Computed values

HSE06 ΔSCF on r²SCAN geometries predicts that a pair made of C substituting for O and Ta substituting for Hf in HZO in Pc, No. 7 (polar orthorhombic phase, Hf and Zr in alternate (001) planes, charge -3, on the O site with 2 Hf at 2.13 to 2.25 Å and 2 Zr at 2.13 to 2.26 Å, atom: O with 1 Hf at 2.05 Å, 1 Ta at 2.13 Å, 2 Zr at 2.18 to 2.44 Å and 3 O at 2.46 to 2.56 Å, 2.1 Å from the defect) (remark: such values missed their lab check) has a core-level O 1s binding-energy shift (relative to the same site in the perfect crystal) of -0.32 eV and a core-level O 1s binding-energy shift (relative to the mean over O's sites in the perfect crystal) of -0.56 eV. r²SCAN with semicore states predicts that a Ga atom (bonded to 5 O at 1.87 to 2.07 Å) in amorphous oxide with a metal composition of In:Ga:Zn = 1:3:2 (melt-quench model no. 8, without defects) (remark: such values missed their lab check; a learned potential made the glass) has a quadrupole coupling C_Q of ⁷¹Ga of 12.1 MHz. LDA gives Pca2₁ Hf$_{0.25}$Zr$_{0.75}$O$_{2}$ with 12.5% La on cation sites, compensated by vacancies on 3.12% of O sites (fully relaxed, one Zr$_{21}$Hf$_{7}$La$_{4}$O$_{62}$ special quasirandom structure (SQS), single-domain, x_1 along the long axis and x_3 along P, with P referenced to fluorite) (remark: not checked against measurements; the polar phase is strongly distorted) a piezoelectric constant e33 of -0.40 C/m², a piezoelectric constant e31 of 0.59 C/m², a piezoelectric constant e32 of -0.50 C/m², a piezoelectric constant e15 of 0.23 C/m² and a piezoelectric constant e24 of 0.80 C/m². DD-PBE0 on HSE06 geometries gives Ni substituting for Si in sinoite (disilicon dinitride oxide) (charge 0, spin 2, about C1 symmetry, nucleus: Ni with 1 O at 1.77 Å and 3 N at 1.84 to 1.90 Å, part of the defect and with the most spin) (remark: transition-metal guests' couplings missed their lab check; the orbital term is left out, and may be large) an axial ⁶¹Ni hyperfine coupling b (A∥ = a + 2b) of 9.52 MHz. r²SCAN ΔSCF on r²SCAN+rVV10 geometries predicts that an O atom (in F4HMoO; bonded to H and Mo, and to Ga of the surface) of the adsorbed product of the step O-MoF5* + H2O → O-MoF4(OH)* + HF (earlier: MoF6 binds at O-H and loses F as HF) on InGaZnO$_{4}$ (amorphous, 6.9 surface OH per nm²) (at a coverage of 0.86/nm²) (remark: its lab check passed, but had no case like this; one small patch, and a learned potential made the glass; the surface is metastable, as it has a lower form; the product may have lower forms) has a core-level O 1s binding energy (from the vacuum level of the adsorbate-free surface, calibrated to one measured line) of 537.40 eV, a core-level O 1s binding-energy shift (relative to the substrate's own line) of 2.85 eV, an initial-state part of the O 1s shift (relative to the substrate's own line) of 1.64 eV and a final-state (screening) part of the O 1s shift (relative to the substrate's own line) of 1.21 eV. HSE06 ΔSCF gives an O atom (bonded to 2 Si at 1.60 to 1.62 Å with an angle of 131°; 5.0 Å from the defect's centre; 2.5 Å into the amorphous SiO2 from the SiO2/Hf0.5Zr0.5O2 interface nearest the channel's lower face) at an O vacancy (charge +2; 0.9 Å into the amorphous Hf0.5Zr0.5O2 from the SiO2/Hf0.5Zr0.5O2 interface nearest the channel's lower face) in a stack of Hf$_{0.5}$Zr$_{0.5}$O$_{2}$/SiO$_{2}$/Si(001) (remark: atoms' shifts narrowly missed their lab check; one small model of the interface; includes a wider rearrangement of the stack; atoms move off their sites) a core-level O 1s binding-energy shift (relative to the same atom without the defect) of -0.14 eV. r²SCAN ΔSCF on r²SCAN+rVV10 geometries predicts that a surface Zn atom (bonded to 3 O, and to I of the adsorbate; 0.1 Å below the adsorbate-free surface's top heavy atom; one of 2 alike) beside reacted SiH2I2 (split into H2ISi (on O and Zn) and I (on Zn)) on clean wurtzite ZnO(10-10) (at a coverage of 0.75/nm²) (remark: its lab check passed, but had no case like this; other products may be lower) has a core-level Zn 2p3/2 binding-energy shift (relative to the substrate's own line) of 0.75 eV, an initial-state part of the Zn 2p3/2 shift (relative to the substrate's own line) of 0.84 eV and a final-state (screening) part of the Zn 2p3/2 shift (relative to the substrate's own line) of -0.09 eV. HSE06 on r²SCAN geometries predicts that a Zn atom (bonded to 4 O; 2.83 Å from the defect) at an O vacancy (charge +2; the missing O was bonded to 2 Ga and 1 Zn; nearest metals Ga at 1.4 Å, Zn at 2.2 Å, Ga at 2.5 Å, Zn at 2.7 Å and Zn at 2.8 Å) in amorphous oxide with a metal composition of In:Ga:Zn = 2:1:3 (remark: such values missed their lab check; a learned potential made the glass; includes a lasting rearrangement of the glass) has a quadrupole coupling C_Q of ⁶⁷Zn of -21.0 MHz. r²SCAN-D4//ωB97X-D3(BJ) predicts that the product complex of the gas-phase ligand exchange Ti(CH3CH(CH3)O)4 + SiH2Cl2 → Ti(CH3CH(CH3)O)3Cl + SiH2ClOCH(CH3)2 (spin multiplicity 1) (remark: not checked against measurements) has an enthalpy at 298 K relative to the separated reactants of -84.7 kJ/mol. PBEsol on r²SCAN geometries predicts that Ni diffusing by the vacancy mechanism in OsAl in Pm-3m, No. 221 (on the Al sublattice, in a pair with one Al vacancy) (remark: not checked against measurements; an upper bound; activation energies built on it missed their lab check) has a migration barrier (in all three dimensions) of 3.91 eV and a top of the highest hop in which the guest moves (above the lowest guest-vacancy pair) of 1.75 eV. r²SCAN+rVV10 predicts that hexagonal 2H-WSe$_{2}$ (P63/mmc) with Se sites 2.08% occupied by Si (6.7×10²⁰ dopants/cm³) (regular array of neutral impurities in a bulk layered crystal clamped at its undoped r2SCAN+rVV10 lattice) (remark: not checked against measurements) has a mean linear lattice strain if the cell were freed of 0.027 %, a lattice strain along c if the cell were freed of -0.474 %, a lattice strain perpendicular to c if the cell were freed of 0.277 %, a linear lattice strain per dopant density of 0.40 Å³ and a theoretical change in the band gap from the dopants' lattice strain alone of -0.025 eV. CCSD(T)//ωB97X-D3(BJ) predicts that Cl⁻ formation from gaseous AlCl(NiPr2) by electron-induced ion-pair dissociation, leaving Al(NiPr2)⁺ (remark: not checked against measurements) has a thermochemical threshold energy at 0 K of 7.27 eV. rev-vdW-DF2 with HSE06 band edges gives Mg on Cd's site in zinc-blende CdTe in F-43m (with the pure elements as reservoirs) (remark: not checked against measurements) a formation energy with Fermi level in mid gap of -0.98 eV and a most stable charge with Fermi level in mid gap of 0.00 e. PW6B95-D3(BJ)//ωB97X-D3(BJ) predicts that the gas-phase abstraction MoH2Cp2 + F → MoHCp2 + HF (remark: the same calculation in ωB97M-V missed its lab check on activation energies) has an activation enthalpy at 298 K (from separated reactants, doublet path) of -196.5 kJ/mol. HSE06 predicts that a pair made of N substituting for As and S substituting for As in zincblende gallium(III) arsenide in F-43m, No. 216 (charge 0, spin 1/2, about Cs symmetry, nucleus: Ga with 1 N at 2.05 Å and 3 As at 2.48 to 2.51 Å, 3.38 Å from the atom with the most spin) (remark: this charge is never the stable one; probably depends on the cell's size; the isotropic part lacks core polarization) has an isotropic ⁶⁹Ga hyperfine coupling a of 305 MHz and an axial ⁶⁹Ga hyperfine coupling b (A∥ = a + 2b) of 6.27 MHz. TASK on r²SCAN geometries predicts that Ge-doped AlP (F-43m, 7.6×10²⁰ cm⁻³, 3.12% of P sites substituted) (regular array of uncharged dopant atoms, r2SCAN-optimized cell of the undoped host, site point group -43m, spin-orbit effects omitted) (remark: not checked against measurements; another form is close in energy, and other methods may prefer it; its carriers are neither clearly free nor bound; the valence band edge is ill-defined) has a theoretical mean energy of the minority-spin Ge p level in the gap (above the valence band edge) of 0.29 eV, a theoretical bottom of the minority-spin Ge p level in the gap (above the valence band edge) of 0.07 eV, a theoretical top of the minority-spin Ge p level in the gap (above the valence band edge) of 0.46 eV, a filling of the minority-spin Ge p level in the gap of 69 % and a share on Ge of the minority-spin Ge p level in the gap of 34 %. PBEsol on HSE06 geometries gives a Ni substitutional in cubic diamond (carbon) (charge -2, spin 1, about C3v symmetry, nucleus: C with 4 C at 1.48 to 1.56 Å, 2.51 Å from the atom with the most spin, mean of 3 alike) an isotropic ¹³C hyperfine coupling a of 6.17 MHz, an axial ¹³C hyperfine coupling b (A∥ = a + 2b) of 0.97 MHz and a net spin on the atom (in its Voronoi cell) of 0.014 electrons. HSE06-D3(BJ)//r²SCAN+rVV10 predicts that the reaction O-ZnMe* + H2O → O-Zn(OH)* + CH4 (co-reactant's ligand exchange; following O-H* + ZnMe2 → O-ZnMe* + CH4; the grafted Zn is bonded to one O and one OH of the surface) on hydroxylated rutile SnO2(110), with 4.7 terminal OH and 4.7 bridging OH per nm² (1.29 nm² cell) (remark: r2SCAN+rVV10 missed its lab check on barriers; other bonds change too; sensitive to the slab's thickness) has a reverse barrier (from the adsorbed products) of 1.43 eV. rev-vdW-DF2 predicts that the band of the C-H stretch of CH3 bonded to Mo (one mode per cell) at the reacting site after the step O-MoCl4* + AlMe3 → O-MoMeCl3* + AlMe2Cl (earlier: MoCl5 binds at O-H and loses Cl as HCl) on low-cristobalite SiO$_{2}$(101) (single-silanol coverage: 4.9 nm⁻²) (lateral cell size 1.6 nm²) (remark: the product may have lower forms) has a mean length of the stretching bonds of 1.101 Å. r²SCAN molecular dynamics predicts that one impact of a neutral 5 eV Cl atom on F-passivated 2×1 Si(100) surface with each dimer atom capped by a single F (normal incidence at 0 K, aimed 0.1 Å off the highest Si, the path missing an F 1.5 Å above the top by 0.59 Å and a top-level Si by 0.10 Å, z measured downward from the host's highest atom, negative above it) (remark: one trajectory, not a mean) has a depth of the projectile (at 90.1 fs) of -1.72 Å, a depth of the projectile (at 118 fs) of -1.14 Å, a depth of the projectile (at 197.8 fs) of -0.66 Å, a depth of the projectile (at 239.4 fs) of -1.22 Å, a depth of the projectile (at 279.4 fs) of -1.73 Å and a depth of the projectile (at 360.5 fs) of -2.34 Å. r2SCAN gives a pair made of Al substituting for In and Mo substituting for In in c-indium(III) oxide (charge state +3, on the In site with 6 O neighbors at 2.18 Å and the In site with 6 O neighbors at 2.13–2.23 Å) (remark: such values missed their lab check) an initial-state O 1s binding-energy shift from the perfect crystal (one atom 2.9 Å from the defect's centre) of 0.79 eV, an initial-state O 1s binding-energy shift from the perfect crystal (one atom 3.0 Å from the defect's centre) of 1.27 eV, an initial-state O 1s binding-energy shift from the perfect crystal (one atom 3.6 Å from the defect's centre) of 2.14 eV, an initial-state O 1s binding-energy shift from the perfect crystal (one atom 3.7 Å from the defect's centre) of 0.69 eV and an initial-state O 1s binding-energy shift from the perfect crystal (one atom 3.9 Å from the defect's centre) of 1.22 eV. DD-r²SCAN gives a H interstitial in zincblende gallium(III) phosphide in F-43m, No. 216 (total spin moment of 1 μB in the 0 charge state and 0 μB in the -1 charge state, with a metastable structure in the 0 charge state) (remark: one charge is never the lowest (negative U); such values missed their lab check) a relaxation energy (charge 0, from the geometry of charge -1) of 0.53 eV, a Huang Rhys factor (charge 0, from the geometry of charge -1) of 30, an effective phonon energy (charge 0, along the 0/-1 configuration coordinate) of 17 meV, a relaxation energy (charge -1, from the geometry of charge 0) of 0.46 eV, a Huang Rhys factor (charge -1, from the geometry of charge 0) of 20 and an effective phonon energy (charge -1, along the 0/-1 configuration coordinate) of 22 meV. LAK gives N substituting for O in a TiN(001)/monoclinic HfO$_{2}$(010)/TiN(001) stack carrying 7.5 extra O atoms per nm² (monoclinic HfO$_{2}$ region, 7.4 Å away from the last atomic plane of the electrode at interface 1, bonded to 3×Hf, 9.4×10¹³ cm⁻²) (remark: one site in one model; not checked against measurements) a formation energy at the electrode's Fermi level (against N2 molecules and O2 molecules) of 4.45 eV. r2SCAN predicts that Se on N's site at the threading screw (c-type) dislocation in GaN in P63mc (Burgers vector [0001], line along [0001], lowest core structure found, one defect per 10.4 Å of line) (remark: this method missed its lab check in Si) has a binding energy to the dislocation (positive if they attract, Fermi level 1.02 eV above the valence band) of 2.17 eV and a binding energy to the dislocation (positive if they attract, Fermi level 2.25 eV above the valence band) of 2.68 eV. r²SCAN+rVV10//rev-vdW-DF2 gives BH$_{3}$* → BH$_{2}$* + H* on Rh(111) with 2.5 Me-amd per nm² (1.57 nm² cell, Me-amd: N,N'-dimethylacetamidinate) (remark: not checked against measurements; the slab's lower magnetic state isn't used) a reaction energy (each species adsorbed separately) of -0.13 eV. LAK on r²SCAN geometries predicts that an In atom (bonded to 6 O; 3.92 Å from the defect) at an O vacancy holding one H (charge -1; as H on metal; the missing O was bonded to 2 In and 1 Ga; nearest metals In at 1.6 Å, Ga at 1.8 Å, In at 2.5 Å, Ga at 3.1 Å and Ga at 3.3 Å) in non-crystalline In-Ga oxide of metal composition In:Ga = 1:2 (remark: such values missed their lab check, which had only other elements; a learned potential made the glass; metals trap two of the electrons, and in HSE06 such forms are almost never as stable as charge +1) has a quadrupole coupling C_Q of ¹¹⁵In of -157 MHz. PBE0-D3(BJ)//ωB97X-D3(BJ) predicts that the gas-phase ion-pair formation e⁻ + Sb(NMe2)2 → Sb(NMe2)⁻ + NMe2⁺ (rearranged) + e⁻ (remark: not checked against measurements) has a thermochemical threshold energy at 0 K of 6.88 eV. RPBE on rescaled r²SCAN geometries gives a substrate-free layer, 0.44 nm thick, parallel to the (100) plane of tantalum mononitride in Fm-3m, No. 225 (2-layer slab at 300 K, current in the [011] direction) (remark: not checked against measurements) a ballistic conductance per width (Fermi level shifted by -0.2 eV) of 9.51 G₀/nm, a ballistic conductance per width (Fermi level shifted by -0.1 eV) of 9.86 G₀/nm, a ballistic conductance per width (Fermi level shifted by +0.1 eV) of 10.6 G₀/nm and a ballistic conductance per width (Fermi level shifted by +0.2 eV) of 10.7 G₀/nm. optB88-vdW//rev-vdW-DF2 gives SiCl adsorbed on Ni-terminated δ-Ni2Si(100) (axes b < a < c) precovered with 3.8 SiCl per nm² (1.05 nm² cell) (remark: the same calculation in rev-vdW-DF2 missed its lab check on clean surfaces) a formation energy (against SiH4(g), HCl(g) and H2(g)) of -1.85 eV and a change in adsorption energy from the clean surface (positive if weaker) of -0.18 eV. optB86b-vdW on r²SCAN geometries predicts that Ni in solid solution in molybdenum phosphide in P-6m2, No. 187 (chemical potentials bounded by the elemental phases or spontaneous vacancy formation, competing compounds not considered) (remark: the same calculation in r2SCAN missed its lab check) has an equilibrium activation energy of diffusion by Mo vacancies, from its most stable site (Mo-rich) of 6.25 eV and an equilibrium activation energy of diffusion by Mo vacancies, from its most stable site (P-rich) of 4.44 eV. PBEsol predicts that Mg/Sn co-doped rocksalt GaN with 8.33% Mg and 8.33% Sn on the cation sites (fully relaxed, single Ga$_{40}$Mg$_{4}$Sn$_{4}$N$_{48}$ SQS) (remark: not checked against measurements) has a lattice constant a of 4.266 Å. dielectric-dependent range-separated hybrid r²SCAN predicts that substitutional P at the S site in a freestanding 2H-MoS$_{2}$ monolayer under a tensile biaxial strain of 4% (remark: a charge is only barely stable) has a highest stable charge of 1 e and a lowest stable charge of -1 e.